Calculated properties

r²SCAN+rVV10 run on one lithium atom on a free-standing graphene sheet with a 21.8° tilt boundary of 5- and 7-membered carbon rings, where it lands (remark: the spin state depends on the k-mesh) finished: Hirshfeld moment of Li = 0.00 μB, net spin moment = 0.54 μB